Simulation summary

According to RPBE//rev-vdW-DF2, the reaction Ni(CH2CHCH2)(Cp)* → Ni(Cp)* + CH2CHCH2* on Ni/Si-terminated NiSi(111) precovered with 3.5 CH3 per nm² (1.16 nm² of surface per periodic cell) (remark: the layer rearranges into a higher form than its reference, and a lower one may exist; DFT didn't follow the whole path; it binds differently on the clean surface) has a coverage-induced shift of the transition-state energy from its clean-surface value, both relative to the gas phase of 1.27 eV.

At the rev-vdW-DF2//r2SCAN+rVV10 level, low quartz SiO2(0001) with 9.7 F per square nanometre plus 5.6 adsorbed HF per square nanometre (simulation cell with a 1.44 nm² cross-section parallel to the surface) (remark: a rebuilt layer, which a real surface needn't reach) shows a vacuum level offset between the modified and unmodified surfaces (modified minus unmodified), referenced to the bulk-like region of the slab of 0.29 eV.

According to PBEsol ΔSCF on r2SCAN+rVV10 geometries, an F atom (in F3Si; bonded to Si, and to Hf of the surface) of reacted SiF4 (split into F3Si (on Hf and O) and F (on Hf)) on bare monoclinic HfO2(001) (coverage 0.95 per nm²) (remark: not checked against measurements; the surface is metastable, as it has a lower form; other products may be lower) has a F 1s binding energy minus that of F bonded to Si in gaseous SiF4 of -0.67 eV.

According to DFT-HSE06, a Hf–vacancy defect pair (Hf_Al–v_O) in theta-Al2O3 (energetically preferred configuration in each charge state) (remark: not checked against measurements) has an Ω_rel for q = -1 with EF at the valence-band maximum of 8.4 Å³, a ΔV_rel (q = -1, EF = EC) of 1.1 Å³, a dΔE_f/dε for (001) in-plane biaxial strain (positive in tension), q = -1, εF = 0 at the VBM of -251 meV/% and a strain sensitivity of the charged-state formation energy at the VBM, q = -1, uniaxial tensile stress along [100], signed per unit tensile strain of 0 meV/%.

At the DFT-r2SCAN level, an O atom (bonded to 1 In and 4 Zn; to 1 In and 3 Zn without the defect; 2.97 Å from the defect) at interstitial H (charge -1; as a hydroxyl; nearest metals Zn at 2.4 Å, In at 2.5 Å, Zn at 2.6 Å, In at 2.7 Å and Zn at 2.7 Å) in a-In-Zn-O (cation ratio In:Zn = 1:2) (remark: not checked against measurements; a learned potential made the glass; it may ionize in a larger cell; metals trap two of the electrons, and in HSE06 such forms are almost never as stable as charge +1; without the cell's charged background, about 0.2 eV higher per unit of positive charge; with the core hole its sign may differ) shows an initial-state ΔBE(O 1s) vs. the O mean in the defect-free film of 0.08 eV and an initial-state O 1s core-level shift (CLS) from the same atom's binding energy in the pristine structure of 0.01 eV.

At the DFT-r2SCAN level, O segregated at the fcc Al Σ5 (210)[001] symmetric tilt GB (solute in interstitial positions, 1.12 per nm² of boundary area) shows a closest O-Al approach of 1.88 Å and a segregation-induced normal expansion of the grain boundary, relative to the undecorated boundary of 0.03 Å.

According to DFT-HSE06, substitutional Rh on the Ti site (Rh_Ti) in rhombohedral BaTiO3 (remark: less sure for a partly filled d or f shell; the carriers may be the host's own; a charge may not be stable; the host's gap is unsure) has a (2−/3−) thermodynamic transition level above the valence band edge of 3.56 eV and a (2−/3−) thermodynamic transition level below the conduction band edge of 0.60 eV.

According to ωB97M-V//ωB97X-D3(BJ), the vapor-phase protolysis SiCl2(CH3)(N(CH3)2) + HCl -> SiCl3N(CH3)2 + CH4 has a κ_Eck at 100 °C for the highest-lying TS of 1.2, a κ_Eck at 200 °C for the highest-lying TS of 1.1, a κ_Eck at 300 °C for the highest-lying TS of 1.1 and a κ_Eck at 400 °C for the highest-lying TS of 1.